We ran PBEsol on a cell of 16 MgO formula units in the NaCl structure with 1 Be substituting for Mg ((001) film clamped to the lattice of VN, space group Cm, pseudocubic axes a ≤ b) (remark: the same calculation in PBEsol on the r2SCAN+rVV10 structure missed its lab check) and found that its ε_∞ along a is 3.13, its high-frequency dielectric constant along b is 3.13 and its high-frequency dielectric constant along c is 3.23.
We ran CCSD(T)//ωB97X-D3(BJ) on gaseous RuCl(NH2) (name: amidochlororuthenium) (remark: not checked against measurements; not a one-electron transition, so may not be a spectrum's first strong band) and found that its anion vertical detachment energy is 2.03 eV.